Calculated properties

With rev-vdW-DF2, we obtain for an ordered monolayer of the carboxylic acid C19H38O2 (R-COOH → RCOO* + ½ H2, R = octadecyl) on bare Al(111) (4.15 molecules per nm², 2 per cell) (remark: this kind of calculation missed its lab check) a monolayer thickness (from the uncoated surface's top atom to the molecules', not counting H) of 19.3 Å. Calculations on an ordered monolayer of the thiol C18H38S (R-SH → RS* + H*, R = octadecyl, H* on a surface anion) on unmodified ZrO<sub>2</sub>(001) in the monoclinic phase (areal density 3.73 nm⁻², 1-molecule supercell) with rev-vdW-DF2 (remark: this kind of calculation missed its lab check) yield a monolayer thickness (from the uncoated surface's top atom to the molecules', not counting H) of 16.1 Å.